Calculated properties

| Compound | Symmetry | System | Theory | Remark | Result |
|---|---|---|---|---|---|
| Ga2O3 (amorphous) | - | O atom (neighbours Ga at 1.84 Å (which has 4 O), Ga at 1.89 Å (5 O), Ga at 2.13 Å (5 O); 2.47 Å from the defect) at an O vacancy with one H 2.9 Å away (charge -1; as H on metal; the missing O was bonded to 3 Ga; the metals nearest to the vacant site are Ga at 1.3 Å, Ga at 1.6 Å, Ga at 2.6 Å, Ga at 3.5 Å and Ga at 3.5 Å) | LAK ΔSCF on r²SCAN geometries | not checked against measurements; a learned potential made the glass; metals trap two of the electrons; without the cell's charged background, about 0.2 eV higher per unit of positive charge | O 1s core-level binding energy shift relative to the O average in the defect-free film -1.11 eV |
| rutile titanium dioxide | P42/mnm, #136 | Pt(Ti), charge -1, spin 1/2, about D2h symmetry, nucleus: Pt with 6 O at 2.02 to 2.08 Å, part of the defect and with the most spin | DD-PBE0 on HSE06 geometries | - | Voronoi spin population of the atom 0.395 electrons |
| hydroxylated monoclinic ZrO2(-111), with 4.5 bridging OH per nm² | - | surface O atom (bonded to 3 Zr, and to Hf of the adsorbate; 1.1 Å below the adsorbate-free surface's top heavy atom; one of 2 alike) beside the adsorbed product of the step O-H* + O-Hf(NMe2)3* → (O)2Hf(NMe2)2* + HNMe2 (earlier: Hf(NMe2)4 binds at O-H and loses NMe2 as HNMe2), coverage 0.75 per nm² | HSE06 ΔSCF on r²SCAN+rVV10 geometries | its lab check passed, but had no case like this; the product may have lower forms | binding energy Eb of the oxygen 1s level with respect to the vacuum level of the surface without adsorbates (calibrated to one measured line) 534.26 eV; oxygen 1s core-electron binding energy shift (ΔCEBE) from the same level in the substrate -0.37 eV |
| EtSH adsorbed on α-cristobalite SiO2(101) with 4.9 Si-H per nm² | - | molecular adsorption, coverage 0.61 nm⁻² | ωB97M-V//r²SCAN+rVV10 | not checked against measurements | adsorption energy, negative when adsorption is favourable -0.35 eV |
| ferroelectric orthorhombic hafnium oxide | - | Zr(Hf)–Zr(Hf), charge -1, spin 1/2, about C1 symmetry, nucleus: Zr with 7 O at 2.08 to 2.27 Å, part of the defect and with the most spin | HSE | hardly checked against measurements for such a metal; much of the isotropic part may be the PAW potential's error; the isotropic part is numerically unsure by about 3 MHz; the electron may be partly the host's own; the orbital term is left out, and may be large; the isotropic part lacks core polarization | a_iso(⁹¹Zr) 44.3 MHz |
| cleavage of the Si–H bond in the silicon cluster model SiH(SiH3)2–H by HF in aqueous solution | - | associative pathway, 2 additional explicit waters, etchant concentration 1 mol/L | ωB97M-V/C-PCM//B3LYP-D4 | this method missed its lab check | Gibbs energy of activation at 25 °C taken as the largest increase from the reactants or any preceding minimum 139.7 kJ/mol; log10(k_Eyring/s⁻¹) per bond at 25 °C with 1 mol/L etchant -11.7 |
| anatase TiO2 with 1 Mg for Ti and 1 W for Ti in 16 formula units | - | lowest arrangement found, stress-free, space group Pmm2, the ideal anatase cell's axes a ≤ b | DFT-LDA | the same calculation in r2SCAN+rVV10 missed its lab check | ω_soft (E ∥ a) 185 cm^-1; soft-mode frequency along the b axis 228 cm^-1; wavenumber of the soft transverse optical phonon polarised along c 334 cm^-1; soft-mode fraction of the ionic dielectric constant along a 0.13; ratio of the soft-mode dielectric strength to the ionic permittivity along b 0.12; relative contribution of the soft mode to the lattice dielectric constant along c 0.66 |
| the reaction ZrI4(g) + 4 SiH3N(CH3)2(g) → ZrSi2(s) + 4 CH3NCH2(g) + 2 SiI2(g) + 8 H2(g) | - | - | r²SCAN+rVV10//rev-vdW-DF2 | this method missed its lab check, putting depositions too far uphill | electronic energy change of the reaction, ΔE 9.95 eV; reaction free energy at 200 °C with each gas at 1 bar 3.50 eV; reaction free energy at 300 °C with each gas at 1 bar 2.37 eV; reaction free energy at 400 °C with each gas at 1 bar 1.23 eV |
| a-In–Ga–Zn–O with cation ratio In:Ga:Zn = 1:4:1 | - | O atom (bonded to 1 In, 1 Ga and 1 Zn; 3.14 Å from the defect) at interstitial H (charge -1; as a hydroxyl; nearest metals Zn at 2.3 Å, Ga at 2.3 Å, In at 2.5 Å, Ga at 2.8 Å and Ga at 3.0 Å) | r²SCAN | not checked against measurements; a learned potential made the glass; metals trap two of the electrons, and in HSE06 such forms are almost never as stable as charge +1; without the cell's charged background, about 0.2 eV higher per unit of positive charge; with the core hole its sign may differ | initial-state contribution to the O 1s binding energy shift from the average over O atoms in the defect-free film -0.02 eV; initial-state ΔBE(O 1s) vs. the same atom without the defect -0.17 eV |
| the reaction SiH(CH3)2* → SiHCH3* + CH3* on Pt(111) | - | - | harmonic transition-state theory on optB88-vdW//rev-vdW-DF2 | the same calculation in rev-vdW-DF2 missed its lab check on barriers; an earlier saddle may be higher; a reactant or product has no intact minimum; further bonds break past the saddle | decadic logarithm of the forward rate coefficient in s⁻¹ at 200 °C 9.8; decadic logarithm of the forward rate coefficient in s⁻¹ at 300 °C 10.1; decadic logarithm of the forward rate coefficient in s⁻¹ at 400 °C 10.4 |
| CpNiNO/NH3 thermal ALD process for Ni on a Ni(111) surface | - | doses: 10 Pa for 2 s then 100 Pa for 10 s, with 5 s purges | a mean-field microkinetic model on optB88-vdW//rev-vdW-DF2 (worse than guessing on published processes) | this model missed its lab check; the model has no sink for the precursor's carbon, so any that stays limits growth; saturation is unsure, as dense layers rebuild the surface; no growth of Ni, with solid C favoured; that may be false, as this functional puts deposition too far uphill | net Ni atom uptake per ALD cycle at 100 °C 0.00 atoms/nm²; net Ni atom uptake per ALD cycle at 200 °C 0.0062 atoms/nm²; net Ni atom uptake per ALD cycle at 300 °C 0.0098 atoms/nm² |
| N2H4(a) → NH2NH(a) + H(a) on the Rh(211) surface with a preadsorbed chlorine density of 5.6 atoms/nm² | - | 1.07 nm² surface supercell | RPBE//rev-vdW-DF2 | the layer rearranges into a higher form than its reference, and a lower one may exist; any barrier to entering the layer is left out | apparent activation energy relative to the gas-phase reactant 0.39 eV |
| the reaction Mo((CH3)3CN)2(N(CH3)2)2* → Mo(CH3C(CH2)(CH3)N)((CH3)3CN)(N(CH3)2)2* + H* on Si-terminated tetragonal MoSi2(112) precovered with 1.8 (CH3)3CN per nm² | - | 1.65 nm² cell | RPBE//rev-vdW-DF2 | the surface itself rearranges; it binds differently on the clean surface | ΔΔE_TS (covered − clean, each vs. gas phase) 3.11 eV |
| Pd2Al3 | P-3m1 | free-standing 0.84 nm thick (11-20) film, 4 atomic layers | RPBE on rescaled r²SCAN geometries | - | N(EF) 0.395 states/(eV atom) |
| rock-salt magnesium oxide | - | Ge(Mg), charge +1, spin 1/2, about Oh symmetry, nucleus: Mg with 6 O at 2.07 to 2.13 Å, 3.01 Å from the atom with the most spin, mean of 12 alike | HSE | this charge is never the stable one | ²⁵Mg quadrupolar coupling constant CQ -1.22 MHz; nuclear quadrupole coupling asymmetry η 0.37; Voronoi spin population of the atom -0.001 electrons |
| N dangling bond plus added H (two Si back-bonds) near the Si3N4/Al0.25Ga0.75N polar-face interfaces | - | 3.3 Å into the a-Si3N4 layer from interface 1 with the (0001) metal face of Al0.25Ga0.75N | r²SCAN | one site in one model; the defect moves or rebonds away from this site; a lower structure may be missing; not checked against measurements | passivation reaction energy Er (products minus reactants) using H2 molecules as the reference, with the Fermi level halfway between the Al0.25Ga0.75N band edges -1.37 eV |
| Ni diffusion along the coincidence interface of Cu(111) with β-Si3N4(0001) | - | matched at 9:1 surface cells, rotated by 0°, Si3N4 strained by -0.3% and -0.3% | r²SCAN | this method missed its lab check; an idealized interface | ΔE for moving the solute from its most stable bulk Cu site to the segregation site (negative = downhill) -0.31 eV |
| fluorinated wurtzite ZnO(10-10), with 11.9 F per nm² | - | Si atom (in ClH2Si; bonded to 2 H and Cl, and to F of the surface) of reacted SiH2Cl2 (split into ClFH2Si (with F from the slab, with no bond to the surface) and Cl (on Zn)), coverage 0.75 per nm² | HSE06 ΔSCF on r²SCAN+rVV10 geometries | its lab check passed, but had no case like this; the surface is metastable, as it has a lower form; other products may be lower | binding energy Eb of the silicon 2p3/2 level with respect to the vacuum level of the surface without adsorbates (calibrated to one measured line) 109.04 eV |
| platinum dialuminide | Fm-3m, #225 | isolated 0.42 nm thick (110) slab, 2-layer slab | RPBE on rescaled r²SCAN geometries | - | N(EF) 0.971 states/(eV atom) |
| bare Ir(111) | - | ordered monolayer of the phosphonic acid C11H25O3P (R-PO(OH)2 → RPO3H* + ½ H2, R = undecyl), 3.93 molecules per nm², 1 per cell | r²SCAN+rVV10 on rev-vdW-DF2 geometries | this kind of calculation missed its lab check; such changes were mostly too negative | change in work function after coating (Δφ) -2.03 eV |
| near-interface N dangling bond back-bonded to two Si for Si2N2O on Si(001) | - | 0.9 Å into the amorphous Si2N2O from interface 1, total charge +1, reaction: N-H → bare N + H in a nearby bond | HSE06 + transition-state theory with a kT/h prefactor | one path at one site in one model; the atom ends bonded to another, not bare; an end point may not be fully relaxed; not checked against measurements | base-10 logarithm of the reverse rate constant (s⁻¹) including zero-point energy at 125 °C 6.3; base-10 logarithm of the reverse rate constant (s⁻¹) including zero-point energy at 400 °C 9.2 |
| monolayer WSe2 capped with amorphous Al2O3 | - | O dangling bond (backed by one Al) (charge -1; 1.4 Å into the amorphous Al2O3 from the interface; nearest its centre are O at 0.0 Å, H at 1.6 Å and Al at 1.7 Å) in a stack | PBEsol on HSE06+D3(BJ) geometries | atoms' shifts narrowly missed their lab check; one small model of the interface; includes a wider rearrangement of the stack; a bond of the stack has broken | initial-state O 1s binding energy shift due to the defect, for a single atom 3.6 Å from the defect centre -0.48 eV; initial-state O 1s binding energy shift due to the defect, for a single atom 3.7 Å from the defect centre -0.50 eV |
| amorphous Ga-Zn-O with Ga:Zn = 2:1 | - | Ga atom (neighbours O at 1.82, 1.82, 1.84 and 1.97 Å; nearest metal Zn at 3.06 Å; 5.07 Å from the defect) at an O vacancy holding one H (charge 0; as H on metal; the missing O was bonded to 2 Ga and 1 Zn; nearest metals Ga at 1.8 Å, Zn at 2.0 Å, Ga at 2.4 Å, Ga at 2.6 Å and Zn at 3.2 Å) | HSE06 on r²SCAN geometries | not checked against measurements; a learned potential made the glass; it may ionize in a larger cell; this method's Ga and In couplings were 30 to 70% too small in two measured radicals; the isotropic part lacks core polarization; this form is never the stable one in HSE06 | isotropic average Tr(A)/3 of the ⁶⁹Ga hyperfine tensor 106 MHz; smallest-magnitude principal value of the ⁶⁹Ga hyperfine tensor 103 MHz; intermediate-magnitude ⁶⁹Ga A-tensor principal component 103 MHz; principal value of A(⁶⁹Ga) with the largest magnitude 112 MHz |
| additional B atom in a-Ti35Al15N50 | - | single model, transition state limiting the easiest long-range path, neighbours N (1.36 Å), Ti (2.14 Å), Ti (2.21 Å), Ti (2.40 Å), ZPE not included | RPBE on rescaled r²SCAN geometries | not checked against measurements; the glass itself settled at a site, which makes this unsure; the glass itself settled at a saddle, which makes this unsure; a most stable site has a host atom moved to another place, and a lower one may have been missed; for H in metallic glasses such barriers are mostly above the measured ones; a learned potential made the glass | activation energy for diffusion Qd 3.12 eV |